{"compound": "In2GaP2As", "space_group": "Imm2, No. 44", "method": "DFT (PBEsol)", "volume [Å³ per atom]": 24}
{"compound": "Ta2VFe3", "space_group": "R-3m, No. 166", "method": "DFT (PBEsol)", "remark": "without LO-TO splitting", "top optical phonon [cm⁻¹]": 360}
{"compound": "KRhCl6", "space_group": "R-3, No. 148", "method": "DFT (PBEsol)", "remark": "doubtful: a missing or small moment may come from starting with too little spin, or none", "density of states within about 0.2 eV of the Fermi level [states/eV per atom]": 0.982}
{"compound": "ordered Hf0.5Ti0.5GeO4", "space_group": "C2/m, No. 12", "method": "MACE-MPA-0 (machine-learned potential)", "energy of formation [eV per atom]": -2.6}
{"compound": "TaMoNiAl", "space_group": "F-43m, No. 216", "method": "r2SCAN meta-GGA", "volume [Å³ per atom]": 15}
{"compound": "C20H17ClN2O4", "space_group": "P1, No. 1", "system": "under 1.5 GPa pressure", "method": "r2SCAN+D3(BJ)", "remark": "doubtful", "mean electron mass [electron masses]": 5.75}
{"compound": "Au5Zn4Sn", "space_group": "P4/mmm, No. 123", "method": "DFT (PBEsol)", "remark": "doubtful", "density of states within about 0.2 eV of the Fermi level [states/eV per atom]": 0.276}
{"compound": "C7H3ClN2O2", "space_group": "P-1, No. 2", "system": "under 3 GPa pressure", "method": "evGW0@r2SCAN", "computed band gap [eV]": 5.6}
{"compound": "Mg2Fe2Ge2N", "space_group": "C2/m, No. 12", "system": "+1.5% biaxial (010) strain at constant perpendicular cell length", "method": "PBEsol+DMFT", "largest lasting moment of a d shell in the paramagnet [μB]": 0.353, "largest instantaneous moment of a d shell [μB]": 1.821, "mass enhancement of the quasiparticles": 1.417}
{"compound": "V3W5", "space_group": "Im-3m, No. 229", "system": "uniaxial [111] strain of +1.2%", "method": "MS-B86bl", "computed band gap [eV]": 0.0}
{"compound": "In2Si2O7", "space_group": "C2/m", "system": "-4.5% biaxial strain in the (010) plane", "method": "AK13", "mean electron mass [electron masses]": 0.48}
{"compound": "SnC2O4", "space_group": "C2/c, No. 15", "system": "(001) in-plane biaxial strain of -0.5%", "method": "rev-vdW-DF2", "energy relative to the unstrained cell [meV/atom]": 0.157, "mean in-plane stress, positive in tension [GPa]": -0.246}
{"compound": "MnCo3Ga4", "space_group": "P4/mmm, No. 123", "method": "rMS-RPBEl", "density of states within about 0.2 eV of the Fermi level [states/eV per atom]": 0.355, "spin polarisation near the Fermi level [%]": 5.81, "largest spin moment on one atom [μB]": 2.611}
{"compound": "PdO2F5", "space_group": "P1, No. 1", "system": "+2.4% [001] uniaxial strain, lateral dimensions fixed", "method": "r2SCAN+D3(BJ)", "density of states within about 0.2 eV of the Fermi level [states/eV per atom]": 0.702, "energy relative to the unstrained cell [meV/atom]": 0.497, "uniaxial stress, positive in tension [GPa]": 1.190}
{"compound": "Pb3Zn3Se5Te", "space_group": "P3m1, No. 156", "method": "SevenNet-l3i5 (machine-learned potential)", "volume [Å³ per atom]": 32}
{"compound": "Pb3Cd3SSe5", "space_group": "P3m1", "method": "DFT (PBEsol)", "mean electron mass [electron masses]": 0.21}